Simulation summary

ScInN2 (Pmn21), S substituting for N (next to 1 In and 3 Sc), 1 in 16 / PBEsol / substitution energy E_sub: 0.5 eV
Ta3WN4 (P-6m2), Bi substituting for Ta (site 2 of 2), 1 in 12 / r2SCAN / substitution energy E_sub: 6.9 eV
HgNa4P2 (R-3m), Ge at the P position, site fraction 1/8 / PBEsol / substitution energy E_sub: 1.5 eV
orthorhombic ruthenium diboride, N at the B position, site fraction 1/16 / PBEsol / substitution energy E_sub: 1.2 eV